Simulation summary

tetragonal perovskite barium titanate, Ti-site Cr / HSE (remark: the perfect host is probably unstable at 0 K) / distance from the Cr atom to its nearest neighbour, O (charge +2): 1.65 Å / displacement of the Cr atom from the lattice site (charge +2): 0.15 Å / distance from the Cr atom to its nearest neighbour, O (charge +1): 1.73 Å / displacement of the Cr atom from the lattice site (charge +1): 0.16 Å / distance from the Cr atom to its nearest neighbour, O (charge 0): 1.74 Å / displacement of the Cr atom from the lattice site (charge 0): 0.02 Å